Calculations on an N atom (in a molecule with no bond to the surface; bonded to N and C; accepting an H bond from O) of intact adsorbed benzotriazole on OH-terminated amorphous SiO₂ (4.1 OH nm⁻²) (coverage 0.69 per nm²) with r2SCAN ΔSCF on r2SCAN+rVV10 geometries (remark: its lab check passed, but had no case like this; one small patch, and a learned potential made the glass; the surface is metastable, as it has a lower form) yield a core-level N 1s binding energy (from the vacuum level of the adsorbate-free surface, calibrated to one measured line) of 405.48 eV. Calculations on an N atom (in C8H25HfN4; bonded to 2 C and Hf, and to Hf of the surface) of reacted Hf(NMe2)4 (turned into C8H25HfN4 (with H from the slab, on Hf and O)) on monoclinic HfO₂(001) hydroxylated to 7.6 bridged OH groups/nm² (coverage 0.95 per nm²) with PBEsol ΔSCF on r2SCAN+rVV10 geometries (remark: its lab check passed, but had no case like this; other products may be lower) yield a core-level N 1s binding energy (from the vacuum level of the adsorbate-free surface, calibrated to one measured line) of 403.01 eV. Calculations on an N atom (bonded to 5 Ti at 2.12 to 2.18 Å and 1 La at 2.98 Å; bonded to the added La; in the electrode's outer plane) at La on Hf's site (2.9 Å into the amorphous HfO2 from the electrode's outer plane) in a stack of amorphous HfO₂ capacitor with TiN(001) electrodes and 5.2 excess O atoms per nm² with PBEsol ΔSCF on r2SCAN geometries (remark: atoms' shifts narrowly missed their lab check; one small model of the interface; the stack has a lower, rebuilt form; includes a wider rearrangement of the stack; atoms move off their sites) yield a core-level N 1s binding energy (from the Fermi level, calibrated to one measured line) of 396.75 eV, a core-level N 1s binding-energy shift (relative to the mean line inside the electrode without the defect) of -0.75 eV, an initial-state part of the N 1s shift (relative to the mean line inside the electrode without the defect) of -0.63 eV and a final-state (screening) part of the N 1s shift (relative to the mean line inside the electrode without the defect) of -0.12 eV. With r2SCAN ΔSCF on r2SCAN+rVV10 geometries, we obtain for a surface N atom (bonded to H and 2 Si; donating an H bond to O; 2.5 Å below the adsorbate-free surface's top heavy atom) beside reacted H2O (split into OH (on Si) and H (on N)) on amorphous Si3N4 with 4.3 F and 4.3 NH per nm² (coverage 0.86 per nm²) (remark: its lab check passed, but had no case like this; one small patch, and a learned potential made the glass; the surface is metastable, as it has a lower form; other products may be lower) a core-level N 1s binding energy (from the vacuum level of the adsorbate-free surface, calibrated to one measured line) of 402.91 eV, a core-level N 1s binding-energy shift (relative to the substrate's own line) of 0.09 eV, an initial-state part of the N 1s shift (relative to the substrate's own line) of -0.31 eV and a final-state (screening) part of the N 1s shift (relative to the substrate's own line) of 0.40 eV. With r2SCAN ΔSCF on r2SCAN+rVV10 geometries, we obtain for an N atom (in C5H16NSi2; bonded to H and 2 Si, and to Ru of the surface) of reacted SiMe3(NHSiMe3) (split into C5H16NSi2 (on Ru) and CH3 (on Ru)) on bare Ru(0001) (coverage 0.99 per nm²) (remark: its lab check passed, but had no case like this; other products may be lower) a core-level N 1s binding energy (from the Fermi level, calibrated to one measured line) of 397.95 eV. With HSE06 ΔSCF on r2SCAN+rVV10 geometries, we obtain for an N atom (in C4H12N2Ti; bonded to 2 C and Ti) of the adsorbed product of the step O-H* + O-Ti(NMe2)3* → (O)2Ti(NMe2)2* + HNMe2 (earlier: Ti(NMe2)4 binds at O-H and loses NMe2 as HNMe2) on (001)-oriented anatase TiO₂ after surface hydroxylation (4.7 × 10¹⁴ terminal OH groups/cm²) (coverage 0.78 per nm²) (remark: its lab check passed, but had no case like this; the real surface's full reconstruction is left out; the product may have lower forms) a core-level N 1s binding energy (from the vacuum level of the adsorbate-free surface, calibrated to one measured line) of 403.26 eV. Calculations on an N atom (bonded to 2 C and Sn, and to Ir of the surface; one of 2 alike) of intact adsorbed Sn(NMe2)4 on Ir(111)-(2×2) with 0.25 ML of O in fcc sites (coverage 0.98 per nm²) with r2SCAN ΔSCF on r2SCAN+rVV10 geometries (remark: its lab check passed, but had no case like this; partly dissociated, with a bond stretched by over 18%) yield a core-level N 1s binding energy (from the Fermi level, calibrated to one measured line) of 397.54 eV. With PBEsol ΔSCF on r2SCAN+rVV10 geometries, we obtain for an N atom (bonded to 2 C, and to 2 Mo of the surface) of intact adsorbed pyridine on half-monolayer (2×1) phase of O in triply coordinated sites on Mo(110) (coverage 0.89 per nm²) (remark: its lab check passed, but had no case like this) a core-level N 1s binding energy (from the Fermi level, calibrated to one measured line) of 399.38 eV.